Calculations on an In_Be center in wurtzite beryllia (space group P6₃mc) (charge +1) with HSE06 (remark: from a small supercell, whose images affect the defect strongly) yield an interatomic separation r(In-O) for the 3 O atoms closest to In of 1.95 Å, a k_stretch(In–O) for the 3 nearest O atoms of 20.1 eV/Å², a 4th shortest In–O interatomic distance of 1.96 Å and a spring constant along the line from indium to the 4th closest oxygen atom of 18.3 eV/Å².
With PBEsol, we obtain for indium gallium zinc oxide (ZnInGaO₄) (space group R3m) (ordered model) an interatomic separation r(In-O) for the 6 O atoms closest to In of 2.19 Å and a k_stretch(In–O) for the 6 nearest O atoms of 4.1 eV/Å².
With HSE06, we obtain for In on Hf's site in monoclinic HfO2 (space group P21/c) (charge -1) a 4th shortest In–O interatomic distance of 2.21 Å, a spring constant along the line from indium to the 4th closest oxygen atom of 3.3 eV/Å², a 5th shortest In–O interatomic distance of 2.24 Å, a spring constant along the line from indium to the 5th closest oxygen atom of 2.3 eV/Å², a 6th shortest In–O interatomic distance of 2.27 Å and a spring constant along the line from indium to the 6th closest oxygen atom of 1.2 eV/Å².
With r2SCAN, we obtain for c-indium sesquioxide (C2-symmetric In site) an interatomic separation r(In-O) for the 2 O atoms closest to In of 2.14 Å, a k_stretch(In–O) for the 2 nearest O atoms of 6.1 eV/Å², a d(In–O) for the 3rd–4th nearest O atoms of 2.21 Å, an In–O stretching force constant for the 3rd to 4th nearest O atoms of 3.6 eV/Å², a d(In–O) for the 5th–6th nearest O atoms of 2.23 Å and a bond-stretching force constant k between In and its 5th through 6th closest O atoms of 3.3 eV/Å².